First-principles data

[DFT-r2SCAN] AuCu in R-3m, (10-10) surface, 12.2 Å film: work function = 4.85 eV
[DFT-r2SCAN] Au₂CuTe₄(001) surface in #12, film 12.1 angstroms in thickness: work function = 4.72 eV